potassium molybdenum oxide K2Mo2O7 [P-1], nitrogen substitutional on oxygen (site 3 of 7), 1 in 28; r2SCAN; net spin moment of the cell 1 μB; largest spin moment on one atom 0.637 μB
ruthenium silver copper oxide RuAgCuO4 [Imma], cobalt substitutional on ruthenium, 1 in 4; HSE06 (remark: doubtful); net spin moment of the cell 7 μB; largest spin moment on one atom 2.067 μB
molybdenum vanadium telluride Mo3VTe8 [P-6m2], neutral tellurium vacancy (site 3 of 4), 36-atom cell; vdW-DF-cx (remark: doubtful: the moment doesn't fit the electron count, so bands are partly filled on this k-mesh); net spin moment of the cell 4.626 μB; largest spin moment on one atom 0.917 μB
vanadium tungsten oxide V6WO12 [R-3], neutral oxygen vacancy (4-fold site), 38-atom cell; HISS; net spin moment of the cell 26 μB; largest spin moment on one atom 1.822 μB
KTaO3 [Pm-3m], Li substituting for Ta, 1 in 8; PBEsol; net spin moment of the cell 3.999 μB; largest spin moment on one atom 0.365 μB
Mg2SSe4Zn3 [R3m], silver substitutional on magnesium (site 2 of 2), 1 in 8; r2SCAN (remark: doubtful: the moment doesn't fit the electron count, so bands are partly filled on this k-mesh); net spin moment of the cell 0.778 μB; largest spin moment on one atom 0.148 μB
Bi2O2S [C2/c], lead substitutional on bismuth, 1 in 16; sX-LDA (remark: doubtful); net spin moment of the cell 1 μB
Sc2S2BrI [Pmm2], Te substituting for Br, 1 in 4; MS1; net spin moment of the cell 0.999 μB; largest spin moment on one atom 0.429 μB